Simulation summary

With PBEsol on r²SCAN geometries, we obtain for Sb_Ta substitutional defect in amorphous Ta4N (site average) (remark: not checked against measurements; a learned potential made the glass; other atoms move most in some hops; only 2 sites gave a value; sites were chosen for an easy hop of the host's atom) a barrier to hop into a neighbouring Ta vacancy of 1.39 eV.

With RPBE on r²SCAN geometries, we obtain for Sb_Ta substitutional defect in amorphous Ta50N32O18 (site average) (remark: not checked against measurements; a learned potential made the glass; other atoms move most in some hops; only 2 sites gave a value; sites were chosen for an easy hop of the host's atom) a barrier to hop into a neighbouring Ta vacancy of 1.34 eV.